Calculated properties

low-density a-InGaZnO4 model with ρ = 4.75 g·cm⁻³, O atom (bonded to 1 Ga and 2 Zn; 3.97 Å from the defect) at interstitial H (charge -1; as a hydroxyl; nearest metals Ga at 2.4 Å, Zn at 2.7 Å, In at 2.7 Å, In at 2.9 Å and Ga at 2.9 Å)
functional: r²SCAN
remark: not checked against measurements; a learned potential made the glass; it may ionize in a larger cell; metals trap two of the electrons, and in HSE06 such forms are almost never as stable as charge +1; without the cell's charged background, about 0.2 eV higher per unit of positive charge; with the core hole its sign may differ
initial-state O 1s core-level binding energy shift relative to the O average in the defect-free film: -0.25 eV
ΔEB(O 1s, initial state) with respect to the same site in the defect-free cell: -0.08 eV